Simulation summary

r2SCAN+D3(BJ) run on Al4SeS3H4 (P1) (remark: doubtful: the cell and its end members may not have kept one structure) finished: energy of mixing from AlSeH and AlSH in the P1 structure = 3.552 meV/atom
r2SCAN run on Al4Se3SH4 (P1) (remark: doubtful: it includes the strain energy of another functional's geometry) finished: energy of mixing from AlSeH and AlSH in the P1 structure = 3.733 meV/atom